First-principles data

## GeIn2Te (space group I-42d)
a search for surface states (r2SCAN) results
remark: may differ on a face or cut of like energy; a narrow gap among heavy atoms, without spin-orbit coupling
calculated semilocal surface band gap: 0.16 eV

## O8SnTi3 (space group Immm)
a search for surface states (r2SCAN) results
remark: may differ on a face or cut of like energy
calculated semilocal surface band gap: 1.90 eV

## CdAl4As4Se (space group R3m)
a search for surface states (r2SCAN) results
remark: may differ on a face or cut of like energy
calculated semilocal surface band gap: 1.48 eV

## AlAsSZn (space group R3m)
a search for surface states (r2SCAN) results
calculated semilocal surface band gap: 1.76 eV

## ordered Ba0.875Sr0.125TiO3 (space group I4mm)
a search for surface states (r2SCAN) results
remark: may differ on a face or cut of like energy
calculated semilocal surface band gap: 1.93 eV

## PbSb2O6-type O6Sb2Sr
a search for surface states (r2SCAN) results
remark: may differ on a face or cut of like energy
calculated semilocal surface band gap: 3.50 eV

## Mg2N3Ta (space group Cmc21)
a search for surface states (r2SCAN) results
calculated semilocal surface band gap: 3.28 eV

## CaTaO2N (space group Pmc21)
a search for surface states (r2SCAN) results
calculated semilocal surface band gap: 2.07 eV